First-principles data

Pd8AgBi2 [C2/m] / DFT (r2SCAN) / resistivity times mean free path along worst axis: 25.1 ×10⁻¹⁶ Ω m²
RuRh2IrGa4 [R-3m] / DFT (r2SCAN) / resistivity times mean free path along worst axis: 19.5 ×10⁻¹⁶ Ω m²